GGA-PBEsol run on B27 TiSi, titanium-site scandium, x_Sc = 25% finished: density of electronic states g(E) within roughly 0.4 eV on either side of the Fermi level = 0.504 states/eV per atom
HSE06+D3(BJ) run on Mg3ZnO4 (C2/m), (010) surface, 7.6 Å film finished: computed bandgap energy = 2.74 eV
LDA run on In2GaSbAs2 (P3m1), (11-20) surface, 8.8 Å film finished: computed smallest direct gap = 0.691 eV
PET-OMAD-S (machine-learned potential) run on Zn₄GeSiO₈ (I-4), neutral zinc self-interstitial, 28-site supercell, all Δμ = 0 relative to the elemental phases finished: energy of formation = 3.29 eV
GGA-PBEsol run on BaSrSi₄ (P2/m), silicon-site arsenic (site 1 of 2), substituted fraction x = 1/16 finished: ΔE_sub = -0.01 eV
r²SCAN run on Sc₄InAl₃N₈ (C2/m), neutral nitrogen monovacancy (next to 4 Al and 2 Sc), 48-site supercell, all Δμ = 0 relative to the elemental phases finished: energy of formation = 4.09 eV
GGA-PBEsol run on CoNiB(0 1 0) slab (Ima2), thickness t = 9.8 Å (remark: doubtful) finished: magnetization M = 0.16 μ_B/atom
PBE+D3(BJ) run on GeSiN₂O(0 1 0) slab (Cc), thickness t = 11.2 Å finished: valence band maximum below the vacuum level = 6.66 eV
GGA-PBE run on Mg3Zn2O5 (C2/m), (100) surface, 13.0 Å film finished: valence band maximum below the vacuum level = 4.13 eV
HSE06@PBE run on YTaO4 (P21/c), (010) surface, 9.9 Å film finished: valence band maximum below the vacuum level = 8.59 eV
MACE-MPA-0 (machine-learned potential) run on Be₃La₂As₄ (P-6m2) finished: bulk modulus B = 58 GPa
GGA-PBEsol run on Ni₃Bi₄(0 0 1) slab (C2/m), thickness t = 5.4 Å finished: density of electronic states g(E) within roughly 0.2 eV on either side of the Fermi level = 0.540 states/eV per atom
PBE+D3(BJ) run on In2SeS (P3m1) finished: CBM effective mass = 0.10 m0
rev-vdW-DF2 run on BiRu2AsO6 (R3), P substituting for As, 1 in 4 finished: computed largest eigenvalue gap in the neighborhood of the Fermi level = 0.643 eV, computed occupied-unoccupied gap = 0.000 eV
GGA-PBE run on D022 NbPd3 (I4/mmm), (100) surface, 7.8 Å film finished: workfunction = 4.57 eV
GGA-PBE run on ZrN (P6₃/mmc) (remark: doubtful) finished: average vF = 4.642 10⁵ m/s
r²SCAN run on ThWB₄ (Cmmm), thorium-site lanthanum, substituted fraction x = 1/4 finished: ΔE_sub = 0.43 eV
GGA-PBEsol run on ZnCd₂Hg₃S₃Te₃ (Cm) finished: volume per atom = 28.5 Å3/atom
HSE run on rock-salt SnSe (Fm-3m), (001) surface, 14.9 Å film finished: computed bandgap energy = 0.36 eV [measured: bulk SnSe (B29, Pnma): band gap = 0.88 eV]
revPBE run on rock-salt YSb (Fm-3m), (001) surface, 15.5 Å film finished: workfunction = 4.00 eV
vdW-DF-C09 run on MgGeN₂(11-20) slab (P3m1), thickness t = 16.0 Å finished: CBM depth below vacuum = 3.92 eV
GGA-PBE run on 2H-TaS₂, atomically thin sheet, thickness of 3 layers finished: density of electronic states g(E) within roughly 0.2 eV on either side of the Fermi level = 0.743 states/eV per atom
GGA-PBEsol run on C49-TiSi₂(0 0 1) slab, thickness t = 5.3 Å finished: density of electronic states g(E) within roughly 0.2 eV on either side of the Fermi level = 0.441 states/eV per atom
GGA-PBE run on Hf3CN2 (P-3m1) finished: elastic stiffness constant C33 = 460.8 GPa, elastic stiffness constant C44 = 194.1 GPa